At the HSE level, an added C atom (bonded to 2 O at 1.26 to 1.27 Å and 1 Si at 1.90 Å; 1.1 Å into the amorphous SiO2 from the interface) at interstitial C (charge 0; 1.1 Å into the amorphous SiO2 from the interface) in a stack of SiO2/4H-SiC(1-100) interface (remark: one small model of the interface) shows an intrinsic-atomic-orbital (IAO) charge of C (ground state) of 0.32 e. At the HSE level, an added C atom (bonded to 3 O at 1.24 to 1.31 Å; 4.7 Å into the amorphous InGaZnO4 from the interface) at C on O's site with added F (charge +5; 4.4 Å into the amorphous InGaZnO4 from the interface) in a stack of model 2 of the amorphous SiO2/amorphous InGaZnO4 heterostructure (remark: one small model of the interface; includes a wider rearrangement of the stack; an unsure alignment; atoms move off their sites) shows an intrinsic-atomic-orbital (IAO) charge of C (ground state) of 0.75 e.